Simulation summary

CaSnO₃ in Imma, #74; r2SCAN meta-GGA; ⟨q_Bader⟩(Ca) 1.61 e; ⟨q_Bader⟩(Sn) 2.59 e; ⟨q_Bader⟩(O) -1.40 e
C₄H₆FO₆Tb in C2/m, #12; r²SCAN+rVV10 shifted to the HSE06 gap; refractive index extrapolated to infinite wavelength 1.61; clamped-ion dielectric permittivity ε(∞) 2.59; index of refraction at 589 nm 1.62; long-wavelength birefringence 0.147; 589 nm birefringence 0.154; reciprocal dispersive power 64
Ca₃Au₃Al₈ in C2/m, #12; r2SCAN meta-GGA; mean Ca Bader volume 13.5 Å3; mean Au Bader volume 35.4 Å3; mean Al Bader volume 15.7 Å3
Sr3CaGe2 in Ibam; r2SCAN meta-GGA; theoretical lowest direct bandgap 0.78 eV
Sr₆PdPt in R3̄, #148; r2SCAN meta-GGA; bulk modulus K 19 GPa
Rb₂HgNp₃S₈ in R3m, #160; HSE06 hybrid DFT; theoretical electronic band gap 2.30 eV
CaGeO₃ in R3̄, #148; r2SCAN meta-GGA; modulus of the germanium nuclear quadrupole coupling e²Qq/h 3.92 MHz; highest-frequency Ge NQR line 0.653 MHz; Vzz(O) 7.04 ×10²¹ V/m²; EFG asymmetry parameter η at the O site 0.87; modulus of the oxygen nuclear quadrupole coupling e²Qq/h 4.36 MHz; highest-frequency O NQR line 1.18 MHz
ScNbAs in P4/nmm, #129; r2SCAN meta-GGA; ΔEf -0.97 eV atom⁻¹